First-principles data

[DFT-PBEsol] CaB2C2 (space group I4/mcm, #140): compression modulus = 142 GPa